DFT-PBEsol run on In2GaAs2Sb in P-3m1, (10-10) surface, 6.8 Å film finished: work function = 4.18 eV
DFT (r2SCAN) run on tetragonal Ta-Ir-Cu compound TaIr2Cu in I4/mmm, #139, (100) surface, 5.9 Å thin film finished: work function = 4.83 eV
hybrid DFT (HSE06) run on cubic V-W-Fe compound V2WFe in Fm-3m, #225, (110) surface, 8.3 Å thin film finished: work function = 4.82 eV
HISS run on Ti-Pd compound TiPd, (010)-oriented film, thickness ≈ 11 Å, indices referred to the ordered cell finished: work function = 3.96 eV
r2SCAN+SOC run on orthorhombic Hf2PdSi2 (hafnium palladium silicide) in Immm, #71, (100) surface, 7.6 Å thin film finished: work function = 4.02 eV
DFT (LDA) run on V2W in P63/mmc, (10-10) surface, 8.5 Å film finished: work function = 4.68 eV
HSE06+D3(BJ) run on monoclinic TaWS3Te in Cm, #8, freestanding sheet, 1L (remark: doubtful) finished: work function = 5.87 eV
optPBE-vdW run on tetragonal In2AlNAs2 in I-4m2, #119, (100) surface, 7.9 Å thin film finished: work function = 4.90 eV